First-principles data

Task: estimate the r²SCAN+rVV10//rev-vdW-DF2 result for the reaction Rh(CH3C(O)CHC(CH2)O)(acac)2* → Rh(acac)2* + CH3C(O)CHC(CH2)O* on Rh(100) (acac: acetylacetonate) (remark: the same calculation in rev-vdW-DF2 missed its lab check; close to its periodic image, so may depend on the cell's size; the barrier may be too low, as DFT didn't follow the whole path).
Answer: activation barrier from the adsorbed reactant 1.04 eV